Compound & System & Functional & Remark & Adsorption-induced work function shift Δφ [eV] \\
\hline
Al(N(CH3)2)2 adsorbed on Al-terminated θ-CuAl2(001) precovered with 13.7 O per nm² & periodic surface cell of 1.46 square nanometres & rev-vdW-DF2 & the surface itself rearranges; the layer rearranges into a lower form than its reference; may include a further rebuilding of the surface & -0.41 \\